{"formula": "gallium nitride", "case": "Ga monovacancy complexed with a Mn atom occupying a Ga lattice site, charge 0, spin 5/2, about Cs symmetry, nucleus: Ga with 4 N at 1.93 to 1.95 Å, 4.51 Å from the atom with the most spin, mean of 2 alike", "xc": "PBEsol on HSE06 geometries", "remark": "may be spin-contaminated; not a gapped ground state in this method; the isotropic part lacks core polarization", "⁶⁹Ga isotropic hyperfine coupling [MHz]": -16.2, "anisotropic part (A∥ − a_iso)/2 of the ⁶⁹Ga hyperfine interaction [MHz]": -0.30}
{"formula": "gallium arsenide", "case": "Hf atom occupying a Ga lattice site, charge 0, spin 1/2, about D2 symmetry, nucleus: Ga with 4 As at 2.44 to 2.46 Å, 4.07 Å from the atom with the most spin, mean of 4 alike", "xc": "DD-PBE0 on HSE06 geometries", "remark": "the isotropic part lacks core polarization", "⁶⁹Ga isotropic hyperfine coupling [MHz]": 228, "anisotropic part (A∥ − a_iso)/2 of the ⁶⁹Ga hyperfine interaction [MHz]": 3.62}
{"formula": "beta-gallium(III) oxide", "sg": "C2/m, #12", "case": "O monovacancy complexed with an O monovacancy, charge +1, spin 1/2, on the O site with 3 Ga at a mean 1.91 Å and the O site with 3 Ga at a mean 1.87 Å, about C1 symmetry, nucleus: Ga with 3 O at 1.87 to 1.91 Å and 1 Ga at 2.56 Å, 2.56 Å from the atom with the most spin", "xc": "PBEsol on HSE06 geometries", "remark": "this charge is never the stable one; the isotropic part lacks core polarization", "⁶⁹Ga isotropic hyperfine coupling [MHz]": 837, "anisotropic part (A∥ − a_iso)/2 of the ⁶⁹Ga hyperfine interaction [MHz]": 25.3}
{"formula": "zinc-blende GaP", "sg": "F-43m", "case": "Pd on Ga's site, charge 0, spin 3/2, about Td symmetry, nucleus: Ga with 4 P at 2.36 Å, 7.7 Å from the atom with the most spin, mean of 12 alike", "xc": "r2SCAN on HSE06 geometries", "remark": "the ground state is unsure; the isotropic part lacks core polarization; in a test radical the isotropic part was over 25% off the all-electron value", "⁶⁹Ga isotropic hyperfine coupling [MHz]": 3.96, "anisotropic part (A∥ − a_iso)/2 of the ⁶⁹Ga hyperfine interaction [MHz]": 0.55}